amorphous In-Zn oxide (In:Zn = 1:2), In atom (bonded to 6 O; 3.84 Å from the defect) at an O vacancy (charge 0; the missing O was bonded to 2 In and 2 Zn; nearest metals Zn at 2.1 Å, Zn at 2.2 Å, In at 2.3 Å, In at 2.6 Å and Zn at 3.3 Å) by LAK on r²SCAN geometries (remark: such values missed their lab check, which had only other elements; a learned potential made the glass) => ¹¹⁵In quadrupolar coupling constant C_Q 133 MHz